Simulation summary

Compound	Method	Remark	Formation energy ΔE_f with respect to gaseous CH₄ and H₂ [eV]
atomic C adsorbate/Ir(100) system	r2SCAN+rVV10//rev-vdW-DF2	the same calculation in rev-vdW-DF2 missed its lab check	0.93